First-principles data

Mg4S5Sc (space group #139) by r2SCAN → absorption of a small sphere in water (400 to 700 nm) 3.5 μm²/μm³, absorption of a small sphere in water (700 to 1350 nm) 14 μm²/μm³
MoNbTa2 (space group #216) by r2SCAN → absorption of a small sphere in water (400 to 700 nm) 12 μm²/μm³, absorption of a small sphere in water (700 to 1350 nm) 5.1 μm²/μm³
GaNb14Rh (space group #65) by r2SCAN → absorption of a small sphere in water (400 to 700 nm) 13 μm²/μm³, absorption of a small sphere in water (700 to 1350 nm) 3.2 μm²/μm³
AsGaLaRh2 (space group #129) by r2SCAN → absorption of a small sphere in water (400 to 700 nm) 17 μm²/μm³, absorption of a small sphere in water (700 to 1350 nm) 7.4 μm²/μm³
CoS2 (space group #58) by r2SCAN → absorption of a small sphere in water (400 to 700 nm) 10 μm²/μm³, absorption of a small sphere in water (700 to 1350 nm) 9.8 μm²/μm³
CuSn2 (space group Pnma) by r2SCAN → absorption of a small sphere in water (400 to 700 nm) 7.4 μm²/μm³, absorption of a small sphere in water (700 to 1350 nm) 1.8 μm²/μm³
NiRu2Sc3 (space group #65) by r2SCAN → absorption of a small sphere in water (400 to 700 nm) 16 μm²/μm³, absorption of a small sphere in water (700 to 1350 nm) 7.4 μm²/μm³
Ca2CuGaNi (space group #44) by r2SCAN → absorption of a small sphere in water (400 to 700 nm) 26 μm²/μm³, absorption of a small sphere in water (700 to 1350 nm) 6.1 μm²/μm³
FeMnP2Zr (space group #119) by r2SCAN → absorption of a small sphere in water (400 to 700 nm) 13 μm²/μm³, absorption of a small sphere in water (700 to 1350 nm) 7.0 μm²/μm³
As2BaZn (space group #139) by r2SCAN+rVV10 → absorption of a small sphere in water (400 to 700 nm) 9.9 μm²/μm³, absorption of a small sphere in water (700 to 1350 nm) 15 μm²/μm³
Ga4IrSr2Zn3 (space group #115) by r2SCAN → absorption of a small sphere in water (400 to 700 nm) 21 μm²/μm³, absorption of a small sphere in water (700 to 1350 nm) 4.4 μm²/μm³
NiZnGa (space group Amm2) by r2SCAN → absorption of a small sphere in water (400 to 700 nm) 21 μm²/μm³, absorption of a small sphere in water (700 to 1350 nm) 6.9 μm²/μm³
Zr3Pt12Al (space group P4/mmm) by r2SCAN → absorption of a small sphere in water (400 to 700 nm) 7.8 μm²/μm³, absorption of a small sphere in water (700 to 1350 nm) 2.0 μm²/μm³
SeTi (space group #11) by r2SCAN+rVV10 → absorption of a small sphere in water (400 to 700 nm) 19 μm²/μm³, absorption of a small sphere in water (700 to 1350 nm) 7.7 μm²/μm³
TaP3 (space group Imm2) by r2SCAN → absorption of a small sphere in water (400 to 700 nm) 6.0 μm²/μm³, absorption of a small sphere in water (700 to 1350 nm) 3.7 μm²/μm³
SeTe3 (space group #229) by r2SCAN+rVV10 → absorption of a small sphere in water (400 to 700 nm) 2.0 μm²/μm³, absorption of a small sphere in water (700 to 1350 nm) 0.31 μm²/μm³
CuPdTi2 (space group #123) by r2SCAN → absorption of a small sphere in water (400 to 700 nm) 19 μm²/μm³, absorption of a small sphere in water (700 to 1350 nm) 5.6 μm²/μm³
CdO8PbTl4 (space group #160) by r2SCAN → absorption of a small sphere in water (400 to 700 nm) 3.7 μm²/μm³, absorption of a small sphere in water (700 to 1350 nm) 19 μm²/μm³
PrCo2B2 (space group I4/mmm) by r2SCAN → absorption of a small sphere in water (400 to 700 nm) 20 μm²/μm³, absorption of a small sphere in water (700 to 1350 nm) 5.7 μm²/μm³
BS3Y4 (space group #65) by r2SCAN → absorption of a small sphere in water (400 to 700 nm) 22 μm²/μm³, absorption of a small sphere in water (700 to 1350 nm) 11 μm²/μm³
CaGa2LaZn2 (space group #164) by r2SCAN → absorption of a small sphere in water (400 to 700 nm) 22 μm²/μm³, absorption of a small sphere in water (700 to 1350 nm) 5.4 μm²/μm³
Ba2PdPtZn6 (space group Fm-3m) by r2SCAN → absorption of a small sphere in water (400 to 700 nm) 13 μm²/μm³, absorption of a small sphere in water (700 to 1350 nm) 8.9 μm²/μm³
Bi3In3Zr10 (space group #189) by r2SCAN → absorption of a small sphere in water (400 to 700 nm) 16 μm²/μm³, absorption of a small sphere in water (700 to 1350 nm) 4.6 μm²/μm³
RuSn2Th6 (space group #189) by r2SCAN → absorption of a small sphere in water (400 to 700 nm) 15 μm²/μm³, absorption of a small sphere in water (700 to 1350 nm) 3.4 μm²/μm³
Ag8BiCa3 (space group #160) by r2SCAN → absorption of a small sphere in water (400 to 700 nm) 24 μm²/μm³, absorption of a small sphere in water (700 to 1350 nm) 4.5 μm²/μm³
LaMnRu (space group #74) by r2SCAN → absorption of a small sphere in water (400 to 700 nm) 12 μm²/μm³, absorption of a small sphere in water (700 to 1350 nm) 4.4 μm²/μm³
CoNbRu (space group #194) by r2SCAN → absorption of a small sphere in water (400 to 700 nm) 7.2 μm²/μm³, absorption of a small sphere in water (700 to 1350 nm) 2.9 μm²/μm³
Mg5Ni3 (space group #15) by r2SCAN → absorption of a small sphere in water (400 to 700 nm) 15 μm²/μm³, absorption of a small sphere in water (700 to 1350 nm) 4.6 μm²/μm³
IrPtSe4 (space group #10) by r2SCAN+rVV10 → absorption of a small sphere in water (400 to 700 nm) 13 μm²/μm³, absorption of a small sphere in water (700 to 1350 nm) 6.4 μm²/μm³
CrIrNiW (space group #47) by r2SCAN → absorption of a small sphere in water (400 to 700 nm) 7.4 μm²/μm³, absorption of a small sphere in water (700 to 1350 nm) 2.9 μm²/μm³
CHfSeTi (space group #186) by r2SCAN → absorption of a small sphere in water (400 to 700 nm) 19 μm²/μm³, absorption of a small sphere in water (700 to 1350 nm) 6.1 μm²/μm³
Y2AgZn4Ga3 (space group P-4m2) by r2SCAN → absorption of a small sphere in water (400 to 700 nm) 16 μm²/μm³, absorption of a small sphere in water (700 to 1350 nm) 6.2 μm²/μm³